{"formula": "pristine cobalt (0001) substrate", "case": "surface Co atom (bonded to 9 Co, and to F of the adsorbate; 0.1 Å above the adsorbate-free surface's top heavy atom; one of 3 alike) beside adsorbed atomic F, adsorbed at a surface density of 1.19 × 10¹⁴ per cm²", "xc": "RPBE ΔSCF on r2SCAN+rVV10 geometries", "remark": "its lab check passed, but had no case like this; about the mean of a spin-split line", "Co 2p3/2 chemical shift referenced to the substrate's own Co 2p3/2 line [eV]": -0.18}